Calculated properties

According to TASK, a Ga vacancy near the interface of Si3N4 on the polar faces of Al0.25Ga0.75N (3.2 Å into the Al0.25Ga0.75N from interface 1, the metal face, (0001), of Al0.25Ga0.75N against Si3N4, at a site bonded to 4 N) (remark: one site in one model; the defect moves or rebonds away from this site; includes a wider rearrangement of the stack; the same calculation in HSE06 missed its lab check) has an effective correlation energy U_eff at charge state +3 of 0.86 eV. According to harmonic transition-state theory on r²SCAN+rVV10//rev-vdW-DF2, the reaction MoCl4* + B* → MoCl3* + BCl* on Mo(321) precovered with 16.2 B per nm² (1.11 nm² cell) (remark: the same calculation in rev-vdW-DF2 missed its lab check on clean surfaces' barriers; a pose with a barely broken bond is lower; an adsorbed state may be short-lived; it may split as it lands; the search may have missed a lower arrangement of the layer; only an estimate, as no saddle converged; may be too fast, as any rise to the separated fragments isn't counted) has a log10 of the forward rate constant in s⁻¹ at 200 °C, per site at unit coverages of 11.9, a log10 of the forward rate constant in s⁻¹ at 300 °C, per site at unit coverages of 12.1 and a log10 of the forward rate constant in s⁻¹ at 400 °C, per site at unit coverages of 12.3. At the optB88-vdW//rev-vdW-DF2 level, H atom on hexafluoroacetylacetonate-precovered Rh(211), 1.7 hfac per nm² (1.78 nm² cell, hfac: hexafluoroacetylacetonate) (remark: the same calculation in rev-vdW-DF2 missed its lab check on clean surfaces; the layer has a lower arrangement that the search missed; the search may have missed a lower arrangement of the layer; the clean surface's cell may differ in width) shows a ΔΔE_ads vs. clean surface (positive = weaker binding) of 0.02 eV. At the LAK on r²SCAN geometries level, a Zn atom (bonded to 5 O; to 4 O without the defect; 3.79 Å from the defect) at an O vacancy with one H 2.7 Å away (charge -1; as H on metal; the missing O was bonded to 1 In, 1 Ga and 1 Zn; the metals nearest to the vacant site are Zn at 1.8 Å, In at 1.8 Å, In at 2.8 Å, In at 2.9 Å and Ga at 3.1 Å) in a-InGaZnO (In:Ga:Zn = 4:2:3) (remark: such values missed their lab check; a learned potential made the glass; metals trap two of the electrons, and in HSE06 such forms are almost never as stable as charge +1) shows a ⁶⁷Zn NQCC (C_Q) of 14.4 MHz. According to PBEsol on rescaled r²SCAN geometries, Brᵢ in tetragonal Ti₂N (P4₂/mnm, No. 136) (energetically most favorable site, gaseous Br₂ as the Br reservoir) (remark: not checked against measurements) has a solution energy without ZPE correction of 3.52 eV and a solution energy E_sol with r²SCAN ZPE of 3.56 eV. At the r²SCAN ΔSCF on r²SCAN+rVV10 geometries level, a surface O atom (bonded to 3 Hf; 3.9 Å below the adsorbate-free surface's top heavy atom) beside reacted GeCl4 (split into Cl3Ge (on O) and Cl (on Hf)) on amorphous HfO2 with 6.7 OH per nm² (coverage 0.84 per nm²) (remark: its lab check passed, but had no case like this; one small patch, and a learned potential made the glass; other products may be lower) shows an O 1s core ionization energy (relative to the vacuum level of the surface with no adsorbate, calibrated using one experimental peak) of 534.17 eV, a ΔEB(O 1s) relative to the substrate line of -0.18 eV, an initial-state component of the O 1s binding energy shift with respect to the substrate line of -0.25 eV and a screening component of the substrate-referenced oxygen 1s binding-energy shift of 0.07 eV. According to r2SCAN, vacancy-assisted Cu migration in hexagonal NbSi₂ (P6₂22, No. 180) (occupying the Si lattice site, associated with a missing Si atom) has a QTAIM charge of Cu in the ground-state configuration of -0.27 e, a local magnetic moment on Cu in the most stable configuration of 0 μ_B, a relaxation volume Ω_rel of the lowest-energy state of 0.2 Å³, a shortest Cu-Si distance in the lowest-energy state of 2.46 Å and a shortest Cu-Nb distance in the lowest-energy state of 2.67 Å. According to ωB97M-V/SMD//B3LYP-D4, the aqueous cleavage of the Si-O bond of Si(CH3)2-O in the ring Si(CH3)2O(SiH2O) (a cluster model of a low-k organosilicate) by water (microsolvated by 3 additional waters, in pure water, associative channel) (remark: this method missed its lab check) has a gas-phase electronic component of the free-energy barrier at 25 °C of 38.8 kJ mol⁻¹, a continuum solvation correction ΔΔG_solv to the free-energy barrier at 25 °C of -38.4 kJ mol⁻¹, a zero-point energy contribution to the Gibbs free energy of activation at 25 °C of 8.0 kJ mol⁻¹, a thermal enthalpy term ΔH‡_therm of the Gibbs energy of activation at 25 °C of -1.0 kJ mol⁻¹ and a −TΔS‡ at 25 °C of 45.4 kJ mol⁻¹. According to HSE06 ΔSCF on r²SCAN+rVV10 geometries, a Mg atom (in C5H5Mg; bonded to 5 C, and to 3 O of the surface) of the adsorbed product of the step O-H* + MgCp2 → O-Mg(C5H5)* + CpH on hydroxylated β-Ga₂O₃(010) (5.8 terminal OH/nm², 5.8 bridging OH/nm²) (adsorbed at a surface density of 0.73 × 10¹⁴ per cm²) (remark: not checked against measurements; the product may have lower forms) has a Mg 2p3/2 core-level binding-energy shift relative to Mg with 10 C neighbours in gaseous bis(cyclopentadienyl)magnesium of -1.28 eV. According to HSE06, Ir on Zr's site in monoclinic ZrO2 (P21/c) (charge 0, spin 1/2, about C1 symmetry, nucleus: O with 3 Zr at 2.08 to 2.15 Å, 2.77 Å from the atom with the most spin) has an oxygen-17 hyperfine interaction tensor eigenvalue closest to zero of -10.2 MHz, a ¹⁷O principal hyperfine coupling constant (middle by magnitude) of -10.3 MHz, a ¹⁷O principal hyperfine coupling constant (largest in magnitude) of -28.9 MHz and a core correction A1c to the ¹⁷O Fermi-contact hyperfine coupling of 4.85 MHz. At the LAK level, Si on Hf's site in a stack of monoclinic HfO2(001) between TaC(001) electrodes (3.2 Å from the electrode's outer plane at interface 1, in the monoclinic HfO2, at a site bonded to 1 C + 5 O, 7.5×10¹³ per cm²) (remark: one site in one model; the defect moves or rebonds away from this site; includes another atom's leaving its site; includes a wider rearrangement of the stack; its own relaxation would lower it; far spins add noise; not checked against measurements) shows a formation energy ΔE_form at μe = electrode Fermi energy (reference phases: Si and HCP Hf) of 1.70 eV. According to optB88-vdW//rev-vdW-DF2, the reaction Hf(HN(CH3)2)CpN* → HfCpN* + HN(CH3)2* on Hf/N-terminated HfN(100) (remark: this method puts whole depositions too far uphill) has a ΔE_rxn (species adsorbed separately) of -0.37 eV. According to TASK on r²SCAN geometries, hexagonal AlN (P63mc) with Pb substituting for 2.78% of the Al atoms (1.3×10²¹ cm⁻³) (regularly spaced neutral dopants, constrained to the pristine r2SCAN cell, no SO coupling) (remark: not checked against measurements) has a computed Pb s in-gap level position (majority spin, mean) relative to the valence band maximum of 2.82 eV, a computed bottom of the Pb s in-gap level in the majority-spin channel, referenced to the valence band maximum of 2.66 eV, a computed top of the spin-majority Pb s states within the gap relative to the valence band maximum of 2.91 eV, a fractional occupation of the majority-spin Pb s level within the gap of 100 % and a majority-spin Pb s gap-level weight on Pb of 35 %. According to r²SCAN+rVV10, the reaction Zr* + 4 F* + 4 H2(g) → Zr vacancy + ZrH4(g) + 4 HF(g) at a top Zr atom (originally bonded to 6 F; already out on the surface, 6.4 Å from its lattice site) on fluorine-terminated m-ZrO₂(1̄11) with a F surface density of 18.0 nm⁻² (1.33 nm² supercell with the surface rebuilt) (remark: this method missed its lab check on which materials etch; the surface has many rebuilt forms, and lower ones may exist; the surface is metastable, as it has a lower form) has an overall reaction energy per atom removed of 12.22 eV. According to PBE0-D3(BJ)//ωB97X-D3(BJ), the reactant adduct in the vapor-phase ligand-exchange step GaH₂F + BH₃ → GaH₃ + BH₂F (S = 0) (remark: not checked against measurements) has an enthalpy relative to the separated reactants at 298 K of -139.7 kJ mol⁻¹. At the HSE06 level, interstitial H near the interface of Al2O3 on Ge(001) (0.3 Å into the Ge from interface 2, the lower (001) face of Ge against Al2O3, bonded to 1 O at charge +1, bonded to 1 O at charge -1) (remark: one site in one model; one charge is only metastable; its rebonding leaves an atom further out short of a bond; the H stays a proton, with its electrons on the stack's own atoms; its depth differs with its charge; this method missed its lab check; includes rebonding) shows an ε_vert(0→-1) − EV(Ge) of 0.32 eV, a reorganization energy in the final charge state, q = 0 → -1 of 1.78 eV and a mass-weighted displacement ΔQ between charge states 0 and -1 of 15.6 amu^½ Å. According to r²SCAN + one-dimensional multiphonon theory with HSE06 coupling, Si on Ga's site next to a vacancy of Ga in InGaZnO4 (P2/m) (with its cations ordered, net spin 1 μB at charge +1 and 0 μB at charge 0) (remark: one charge is never the lowest (negative U); the spin is unsure; other routes probably dominate; such values missed their lab check badly, and real capture can be far faster) has a direct multiphonon electron capture cross-section at room temperature, charge state +1 of 1.1e-16 cm². According to r2SCAN, the Sn_Si-S_O complex in alpha-quartz SiO₂ (spin-polarized, total moment 1 μB at charge state +3 and 0 μB at charge state +2, not the lowest-energy structure but a metastable one at charge state +3) (remark: it has rearranged away from the named sites; one charge is never the lowest (negative U); an unsure charge correction; one charge would lose its carrier to a band; such barriers missed their lab check, and real ones can be far lower) has a hole capture barrier Eb (classical, CCD, initial charge state q = +2) of 0.65 eV. According to binary-encounter-Bethe (BEB) theory on G0W0 levels//ωB97X-D3(BJ), gaseous SeBr4 (name: selenium tetrabromide) (remark: not checked against measurements) has a total ionization cross section at an incident electron energy of 70 eV of 21.7 Å², a total ionization cross section at an incident electron energy of 100 eV of 20.1 Å², a total ionization cross section at an incident electron energy of 200 eV of 14.8 Å², a total ionization cross section at an incident electron energy of 500 eV of 8.20 Å² and a total ionization cross section at an incident electron energy of 1000 eV of 4.85 Å². At the TASK level, a NH-decorated O vacancy near the interface of monoclinic HfO₂(001) on an amorphous SiO₂ layer (distance to interface 1 = 0.7 Å, in m-HfO₂) (remark: one site in one model; shallow levels aren't counted; the passivant doesn't stay bonded at the defect; the defect moves or rebonds away from this site; includes a wider rearrangement of the stack) shows a most stable charge state for EF at the valence band maximum of monoclinic HfO₂ of 5 e and a stable q for EF = CBM of monoclinic HfO₂ of -2 e. According to r2SCAN, an In atom (bonded to 5 O; 3.03 Å from the defect) at interstitial H (charge -1; as a hydroxyl; nearest metals Zn at 2.3 Å, Zn at 2.6 Å, In at 2.7 Å, In at 2.7 Å and In at 3.0 Å) in amorphous In-Zn-O with In:Zn = 5:1 (remark: not checked against measurements; a learned potential made the glass; it may ionize in a larger cell; metals trap two of the electrons, and in HSE06 such forms are almost never as stable as charge +1; includes a lasting rearrangement of the glass; without the cell's charged background, about 0.2 eV higher per unit of positive charge; with the core hole its sign may differ) has an In 1s binding energy shift without final-state effects, relative to the In average in the defect-free film of 0.32 eV and an In 1s binding energy shift in the initial-state approximation, relative to the same atom without the defect of 0.04 eV. At the r²SCAN+rVV10//rev-vdW-DF2 level, the 1:3 reaction of gaseous MoBr₄ and SiH₃Cl yielding one formula unit of solid MoSi₂ plus SiBr₄(g), 3 H₂(g) and 3 HCl(g) (remark: this method missed its lab check, putting depositions too far uphill) shows a reaction energy without zero-point or thermal corrections of -1.38 eV, a Gibbs free energy of reaction at 200 °C and 1 bar partial pressure of each gas of -2.73 eV, a Gibbs free energy of reaction at 300 °C and 1 bar partial pressure of each gas of -2.99 eV and a Gibbs free energy of reaction at 400 °C and 1 bar partial pressure of each gas of -3.25 eV. At the r²SCAN + harmonic transition-state theory level, a near-interface Si dangling bond with one Si–Si and two Si–O back bonds in a stack of SiO₂ on Si₀.₇₅Ge₀.₂₅(110) coherently strained to Si (1.4 Å into the amorphous SiO2 from interface 1, total charge -1, reaction: Si-H → H in one of that atom's back bonds) (remark: one path at one site in one model; the bonds that change differ from those named; an end point may not be fully relaxed; the reactants have a lower arrangement; only H's modes are counted; no tunnelling; the same calculation in HSE06 missed its lab check) shows a kf,H/kf,D at 125 °C of 1.9 and a kf,H/kf,D at 400 °C of 1.6. According to optB86b-vdW on r²SCAN geometries, vacancy-assisted Si migration in cubic RuAl (Pm3̄m, No. 221) (starting from Si_Ru + V_Ru, lowest-energy pair with Si moved to the Al site) (remark: not checked against measurements; activation energies built on it missed their lab check) has a barrier to long-range 3D migration of 2.03 eV and an E_saddle,max (solute hops) − E_min (solute–vacancy pair) of 1.95 eV.